First-principles data

Compound; Space group; Case; Method; Remark; Isotropic hyperfine parameter a for ¹⁷O [MHz]; Axial component of the ¹⁷O hyperfine tensor, (A∥ − A_iso)/2 [MHz]; ¹⁷O nuclear quadrupole coupling e²Qq/h [MHz]; Integrated spin magnetization in the atom's Voronoi volume [electrons]
o-HfO₂; No. 29; fluorine-strontium pair (F_O–Sr_Hf), charge 0, spin 1/2, on the O site with 3 Hf at a mean 2.10 Å, about C1 symmetry, nucleus: O with 1 O at 2.07 Å, 2 Hf at 2.08 Å and 1 Sr at 2.33 Å, with the most spin; PBEsol on HSE06 geometries; "this charge is never the stable one; the electron may be partly the host's own"; -36.2; -78.5; -7.51; 0.496